Calculated properties

According to DFT-PBEsol, Fe2GaInMn4 in Pmmm, no. 47 has a net moment of 1.55 μB/atom.